First-principles data

crystal, system, method, remark, result
monoclinic hafnium oxide, "Ta–N defect pair (Ta_Hf–N_O), 3-fold Hf-coordinated O site, mean distance 2.08 Å, total magnetic moment 1 μB for q = +3 and 0 μB for q = +2, metastable configuration for q = +3", HISS, one charge is never the lowest (negative U); the pair isn't bound at some charges; this method missed its lab check, triple donor level (3+/2+) above Ev 1.85 eV; triple donor level (3+/2+) below Ec 4.72 eV
"hydroxylated (101) surface of α-cristobalite SiO₂, 4.9 OH nm⁻², all single silanols", "reaction O-Hf(C5H5)(NMe2)2* + MeOH → O-Hf(C5H5)(NMe2)(OMe)* + HNMe2 (co-reactant's ligand exchange; following O-H* + HfCp(NMe2)3 → O-Hf(C5H5)(NMe2)2* + HNMe2; the grafted Hf is bonded to one O of the surface), 1.63 nm² supercell", transition-state theory on HSE06-D3(BJ)//r2SCAN+rVV10, r2SCAN+rVV10 missed its lab check on barriers; a higher saddle may lie on the way; a lower path may exist, "log₁₀ of the first-order rate constant for reaction from the adsorbed state, in s⁻¹, at 300 °C 8.4; log₁₀ of the first-order rate constant for reaction from the adsorbed state, in s⁻¹, at 400 °C 9.1"